Q: What does r2SCAN ΔSCF on r2SCAN+rVV10 geometries give for an N atom (bonded to 2 C and Ta, and to Si of the surface; N-C 1.49 to 1.50 Å, N-Ta 2.18 Å, N-surface Si 2.00 Å) of intact adsorbed Ta(NMe2)5 on bare Si(100), with buckled dimers (p(2×2)) (coverage 0.85 per nm²) (remark: its lab check passed, but had no case like this; partly dissociated, with a bond stretched by over 18%; at best metastable, as a reacted form is lower)?
A: The core-level N 1s binding energy (from the vacuum level of the adsorbate-free surface, calibrated to one measured line) is 405.48 eV.

Q: What does r2SCAN + transition-state theory give for interstitial hydrogen in amorphous indium zinc oxide (In:Zn = 1:1) (sample #4, 162 atoms) (remark: a learned potential made the glass; not checked against measurements)?
A: The ratio of the proton's diffusivity to the deuteron's (at 100 °C) is 2.2, the ratio of the proton's diffusivity to the deuteron's (at 200 °C) is 1.9, the ratio of the proton's diffusivity to the deuteron's (at 300 °C) is 1.7 and the ratio of the proton's diffusivity to the deuteron's (at 400 °C) is 1.6.

Q: What does ωB97M-V//r2SCAN+rVV10 give for phenol adsorbed on α-quartz SiO2(0001) with 9.7 geminal silanols per nm² (coverage 0.70 per nm², intact) (remark: the same calculation in r2SCAN+rVV10 missed its lab check)?
A: The adsorption energy (negative if bound) is -0.64 eV.

Q: What does r2SCAN+rVV10 give for HfCl4 adsorbed on a full inhibitor layer of benzenethiol (bound by PhSH → C6H5S* + ½ H2; 5.4 per nm²), less one molecule per cell, on clean (111) surface of copper (A = 1.48 nm² per cell)?
A: The shortest distance from the molecule's Hf to an inhibitor's H is 3.01 Å, the height of the precursor's Hf above the undisturbed layer's top heavy atom is 3.4 Å and the net Bader charge of the adsorbed molecule is -0.01 e.

Task: estimate the r2SCAN with semicore states result for an In atom (bonded to 6 O at 2.05 to 2.42 Å) in amorphous InGaZnO4 of low density (5.53 g/cm³) (defect-free, quenched sample 5) (remark: such values missed their lab check, which had only other elements; a learned potential made the glass).
Answer: quadrupole coupling C_Q of ¹¹⁵In 188 MHz

Q: What does r2SCAN+rVV10 give for the reaction Ti(NMe2)3* → Ti(NMe2)2* + NMe2* (further dissociation; following Ti(NMe2)4 → Ti(NMe2)3* + NMe2*; the grafted Ti is bonded to three Ru of the surface) on bare Ru(0001) (1.01 nm² cell)?
A: The Bader charge of the reacting Ru atom at the transition state is 0.09 e, the Bader charge of the reacting Ti atom at the transition state is 1.70 e and the Bader charge of the reacting N atom at the transition state is -1.12 e.

Task: estimate the r2SCAN on HSE06 geometries result for a lanthanum-for-zirconium substitution in HZO [#7] (polar orthorhombic phase, Hf and Zr in alternate (001) planes, charge +1, spin 1, about C1 symmetry, nucleus: O with 1 Zr at 2.02 Å, 1 Hf at 2.13 Å, 1 O at 2.31 Å and 1 La at 2.51 Å, 2.31 Å from the atom with the most spin) (remark: a lower, rearranged state exists; the defect's images may have set the spin's place).
Answer: quadrupole coupling eQVzz/h of ¹⁷O -5.49 MHz and net spin on the atom (in its Voronoi cell) 0.350 electrons

Q: What does HSE06 hybrid DFT give for an iron-for-silicon substitution in beta-silicon nitride?
A: The distance from the Fe atom to its nearest neighbour, N (charge 0) is 1.81 Å, the displacement of the Fe atom from the lattice site (charge 0) is 0.02 Å, the distance from the Fe atom to its nearest neighbour, N (charge -1) is 1.89 Å, the displacement of the Fe atom from the lattice site (charge -1) is 0.06 Å, the distance from the Fe atom to its nearest neighbour, N (charge -2) is 1.94 Å and the displacement of the Fe atom from the lattice site (charge -2) is 0.10 Å.

Task: estimate the one-shot HSE06 on r2SCAN+rVV10 orbitals and geometries result for an unsupported (100) nanosheet comprising 6 cationic layers of orthorhombic Pca21-ZrO₂ (polar axis along c, under +1.5% biaxial strain, clean surfaces) (remark: this method missed its lab check; it may have no barrier to the lower form; only metastable; the k-mesh can miss a band edge).
Answer: ionisation energy (from the bulk band edge, mean of both faces) 8.43 eV

Q: What does r2SCAN meta-GGA give for interstitial hydrogen in amorphous indium gallium oxide (In:Ga = 1:2) (defect charge -1, H bridging two In at 1.81 and 1.86 Å, H to nearest O 2.28 Å) (remark: a learned potential made the glass; this method's wavenumbers just missed their lab check)?
A: The highest harmonic wavenumber of H is 1658 cm-1 and the Bader charge of H is -0.42 e.

Q: What does r2SCAN-D4//ωB97X-D3(BJ) give for the gas-phase dissociative ionization e⁻ + SnBr4 → SnBr3 + Br⁺ + 2 e⁻ (remark: not checked against measurements)?
A: The thermochemical threshold energy at 0 K is 14.70 eV.

Q: What does PBE0-D3(BJ)/SMD//B3LYP-D4 with no outer waters give for the aqueous conversion of [Co(C2H4O7P2)(H2O)3]⁻ (octahedral, quintet, ligand bound by 1 alcohol O and 2 phosphoryl O, protonated at phosphoryl O) to [Co(C2H4O7P2)(H2O)4]⁻ (octahedral, singlet, ligand bound by 2 phosphoryl O, protonated at alcohol O) (balanced by liquid water; ligand, in any protonation state: 1-hydroxyethane-1,1-diphosphonate) (remark: not checked against measurements; a ligand is largely a radical, so the oxidation state is only formal)?
A: The standard Gibbs energy change at 25 °C is 62.5 kJ/mol.

Task: estimate the r2SCAN+rVV10//rev-vdW-DF2 result for surface-bound SiH₂Br on silicon-terminated Mo₃Si(110) (remark: the same calculation in rev-vdW-DF2 missed its lab check).
Answer: formation energy (against SiH4(g), HBr(g) and H2(g)) -2.10 eV

Task: estimate the rev-vdW-DF2 result for bulk solid Ga₂Cl₄H₂ (molecular solid, C2/c, 2 f.u. per primitive cell).
Answer: mean Ga-Cl bond length 2.296 Å, shortest intermolecular Cl-Cl contact 3.59 Å, shortest intermolecular H-H contact 2.43 Å, shortest intermolecular Cl-H contact 3.09 Å and shortest intermolecular Ga-Cl contact 3.25 Å

Q: What does B2GP-PLYP-D3(BJ)//ωB97X-D3(BJ) give for Ge(SiCl₃)Cl₂⁺ formation from gas-phase Ge(SiCl₃)Cl₃ (e⁻ + Ge(SiCl₃)Cl₃ → Ge(SiCl₃)Cl₂⁺ + Cl + 2e⁻) (remark: not checked against measurements)?
A: The thermochemical threshold energy at 0 K is 11.53 eV.

Task: estimate the HSE06 hybrid DFT result for the nitrogen–vacancy complex (N_O–V_O) in hafnia [#29] (charge 0, spin 1/2, on the O site with 3 Hf at a mean 2.10 Å and the O site with 4 Hf at a mean 2.18 Å, about C1 symmetry, nucleus: O with 3 Hf at 2.06 to 2.15 Å, 2.1 Å from the atom with the most spin) (remark: the electron may be partly the host's own).
Answer: isotropic ¹⁷O hyperfine coupling a -11.4 MHz, axial ¹⁷O hyperfine coupling b (A∥ = a + 2b) -3.17 MHz, quadrupole coupling eQVzz/h of ¹⁷O 1.23 MHz, field-gradient asymmetry η 0.57, net spin on the atom (in its Voronoi cell) 0.046 electrons and net s spin on the atom (in its PAW sphere) 0.001 electrons

Task: estimate the RPBE//rev-vdW-DF2 result for AlHCl adsorbed on the Co (0001) facet (remark: the same calculation in rev-vdW-DF2 missed its lab check).
Answer: formation energy (against Al(s) and HCl(g)) -1.31 eV

Task: estimate the transition-state theory on optB88-vdW//r2SCAN+rVV10 result for the reaction Mo(PhEt)2 → Mo(PhEt)* + PhEt* (Mo(PhEt)2 = bis(ethylbenzene)molybdenum) at a full inhibitor layer of aniline (bound by aniline → C6H6N* + ½ H2; 4.5 per nm²), less one molecule per cell, on bare TiN(100) (1.78 nm² cell, gas at 10 Pa) (remark: not checked against measurements; from a constrained structure, not a true saddle; with estimated vibrations).
Answer: log10 of the rate constant of the reaction from the adsorbed state in s⁻¹ (250 °C) -37.8

Task: estimate the optB88-vdW//rev-vdW-DF2 result for the reaction Co(acac)* → Co(CH3C(O)CHC(CH2)O)* + H* on Si-terminated CoSi2(111) (acac: acetylacetonate) (remark: the same calculation in rev-vdW-DF2 missed its lab check).
Answer: activation barrier from the adsorbed reactant 1.09 eV

Q: What does r2SCAN+rVV10//rev-vdW-DF2 give for the reaction Ir(acac)2* + H* → Ir(acac)* + Hacac* on Si-terminated IrSi(011) (axes b < a < c) (Hacac: acetylacetone (enol), acac: acetylacetonate) (remark: this method puts whole depositions too far uphill)?
A: The reaction energy (each species adsorbed separately) is 0.08 eV.

Q: What does r2SCAN+rVV10//rev-vdW-DF2 give for CH₂CHCH* + O* → CH₂CHC* + OH* on Ir(111) (remark: the same calculation in rev-vdW-DF2 missed its lab check)?
A: The activation barrier from the separately adsorbed reactants is 1.41 eV.

Q: What does r2SCAN meta-GGA give for zinc diffusing interstitially in 4H-silicon carbide (path: the lowest for long-range travel within one plane, charge 0) (remark: a rival form or path lies close; a doubtful electronic state; not checked against measurements)?
A: The migration barrier at a hydrostatic volume change of +1.5% is 0.866 eV, the migration barrier at -2% biaxial strain in the (001) plane is 0.709 eV, the migration barrier at +2% biaxial strain in the (001) plane is 0.921 eV and the migration barrier at -1% strain under uniaxial stress along [100] in the most favourable orientation is 0.822 eV.

Q: What does PBEsol + a Boltzmann size-effect model give for Pd3In [Pm-3m] (averaged over orientations, single crystal with fully diffuse surfaces) (remark: not checked against measurements; its bulk resistivity comes from a calculation that missed its lab check)?
A: The thin-film resistivity at 295 K (5 nm thick) is 20.5 μΩ cm, the thin-film resistivity at 295 K (10 nm thick) is 15.7 μΩ cm, the thin-film resistivity at 295 K (20 nm thick) is 13.0 μΩ cm and the thin-film resistivity at 295 K (50 nm thick) is 11.4 μΩ cm.

Q: What does RPBE ΔSCF on r2SCAN+rVV10 geometries give for a surface Rh atom (bonded to 9 Rh, and to O of the adsorbate; 0.1 Å above the adsorbate-free surface's top heavy atom; one of 2 alike) beside intact adsorbed MoO2Cl2 on bare Rh(111) (coverage 1.01 per nm²) (remark: its lab check passed, but had no case like this; at best metastable, as a reacted form is lower)?
A: The core-level Rh 3d5/2 binding energy (from the Fermi level, calibrated to one measured line) is 307.09 eV and the core-level Rh 3d5/2 binding-energy shift (relative to the substrate's own line) is -0.13 eV.